Calculated properties

DFT-PBEsol gives NbCoAl2 in P4/mmm (spins alternating (100) planes) an atomic volume of 14.1 Å³ per atom.